Calculated properties

With DFT (r2SCAN), we obtain for La$_{2}$YPd$_{4}$Ge$_{3}$ in P-4m2 a volume of 20.9 Å³/atom.
With DFT (r2SCAN), we obtain for Mg3Hf2Ni2 in Cmmm a states at Fermi level with spin-orbit coupling of 0.41 per eV per atom and a cohesive energy with spin-orbit coupling of 4.02 eV/atom.
Calculations on GdTbO2Se in P3m1 with DFT (r2SCAN) yield a hole mass (in the ab plane) of 0.60 m_e and a hole mass (along c) of 4.2 m_e.
With DFT (r2SCAN), we obtain for CePtSnH$_{2}$ in P6$_{3}$/mmc a states at Fermi level with spin-orbit coupling of 0.36 per eV per atom.